formula  system  method  remark  total energy referenced to the bulk P42/mnm rutile phase and isolated HF molecules (T = 0 K) [meV per cation]
freestanding rutile-type TiO2 (P42/mnm) nanosheet with (100) faces and a thickness of 6 cation layers  2×2 supercell, 5 HF adsorbed on each surface per 54 Å² cell  one-shot HSE06 on r²SCAN+rVV10 orbitals and geometries  not checked against measurements; these methods wrongly put other TiO2 phases below rutile  -228.7